Calculated properties

compound, symmetry, system, functional, remark, Ea for diffusion at constant cv [eV]
IrAl, "Pm-3m, no. 221", "Os diffusion via vacancies, starting from an Os_Al–V_Al pair, whose minimum-energy arrangement puts Os on the Ir sublattice", r2SCAN meta-GGA, this method missed its lab check; the ideal crystal is unstable in this method; an upper bound, 1.68
RuSi, "Pm-3m, no. 221", "Fe diffusion via vacancies, on the Si sublattice, in a pair with one Si vacancy", optB86b-vdW on r2SCAN geometries, the same calculation in r2SCAN missed its lab check, 2.92